formula  symmetry  case  method  remark  ionization potential (IP) [eV]  expt.
MgSiN₂  -  (110) film, film thickness ~10 Å, plane indexed on the ordered lattice  LDA  -  5.4  -
HfO₂  P3̄m1, #164  sheet, layer number N = 1  HSE06@PBE  -  9.1  -
KCuS₂  Cmcm, #63  (100) surface plane, 5.4 Å slab  PBEsol+D3(BJ)  -  4.3  -
HfTiO₄  I4̄m2, #119  (100) surface plane, 7.7 Å slab  HSEsol  -  7.9  -
4H-SnS₂  -  sheet, 4L  r2SCAN+D3(BJ)  -  7.0  SnS2 (P-3m1): ionisation energy 6.54 eV
In₂SeS  -  sheet  LDA  doubtful  6.5  -
wurtzite MgTe  -  (101̄0) surface plane, 4.0 Å slab  r2SCAN  -  6.1  -
SnPtS₄  P2/m, #10  sheet, 3L  HSE06@PBE  -  6.5  -
HfSSe  P3m1, #156  sheet, layer number N = 1  vdW-DF-cx  doubtful  5.7  -
BiSbSeTe₂  R3m, #160  sheet, 2L  HSE06@PBE  doubtful  5.1  -
SnSi₂  Imma, #74  (110) surface plane, H-terminated 9.7 Å slab  PBE  -  4.8  -
Bi₂InSbTe₆  Pm, #6  sheet, layer number N = 1  RPBE+D3  doubtful  5.2  -
MgZnO₂  Pmc2₁, #26  (010) surface plane, 5.7 Å slab  PBE  -  6.3  -
Sn₂GeSTe₂  P3m1, #156  (112̄0) surface plane, 4.2 Å slab  HSE06  -  5.1  -
zinc-blende AlSb  -  (110) surface plane, 8.7 Å slab  PBEsol  -  4.9  ionisation energy 5.22 eV (single crystal, (110) face, 2e+17 carriers per cm³, 300 K, p-type, photoemission threshold)
As  Cmce  sheet, 5 layers  r2SCAN+rVV10  -  4.5  -
CaSO4  F-43m  (110) surface, 9.0 Å film  PBE0@PBE  -  8.4  -
SnSeS  -  (110) film, t_film ≈ 8 Å, surface ∥ parent {100}_cubic, outermost S → Te  r2SCAN  -  5.5  -
TlGaSSe  -  neutral S-on-Se antisite (S_Se) in a sheet, supercell of 36 atoms  HSE06@PBE  doubtful  5.9  -
LiMnAsO₄  I4̄, #82  (100) surface plane, 5.0 Å slab  PBE  -  5.1  -
Ge2Sb4S3Te5  Pm  sheet, 1 layer  rev-vdW-DF2  doubtful  5.5  -
hexagonal-diamond Ge  P6₃/mmc, #194  (112̄0) surface plane, H-terminated 12.2 Å slab  PBE  -  4.4  -
wurtzite HgS  P6₃mc, #186  (101̄0) surface plane, 14.4 Å slab  WC  -  5.5  HgS (phase not stated): ionisation energy 5.9 eV (photoelectric threshold)
Bi₅SbTe₉  Cm, #8  sheet, layer number N = 1  PBE+D3(BJ)  -  5.3  -
WSSe  -  neutral W vacancy (V_W) in a sheet, supercell of 36 atoms  PBEsol  doubtful  4.9  -
WMoO6  Pmn21  sheet, 1 layer  LDA  doubtful  8.1  -
InP  -  (110) film, approx. thickness 12 Å, As instead of the outermost P  HSE06@PBE  -  5.3  -
TlTaS₃  Pnma, #62  (010) surface plane, 3.5 Å slab  rev-vdW-DF2  -  6.5  -
GaAl₃N₄  Cm, #8  (010) surface plane, 4.7 Å slab  PBE  -  5.4  -
CuInO₂  P3m1, #156  (112̄0) surface plane, 5.2 Å slab  PBE  -  4.7  -
InGaN2  P3m1  (11-20) surface, 6.7 Å film  HSE06@PBE  -  6.2  -
InGaSbBi  R3m, #160  (112̄0) surface plane, 4.5 Å slab  PBEsol  -  4.6  -